Computed values

Al8SbAs7 (F-43m), B on the As site, ordered alloy, Wyckoff position 4b, coordinated by 4 Al at an average distance of 2.48 Å | r2SCAN (remark: this charge state isn't settled) | B–Al nearest-neighbour bond length for charge 0: 2.14 angstrom | off-centre displacement of the B atom at charge 0: 0.54 angstrom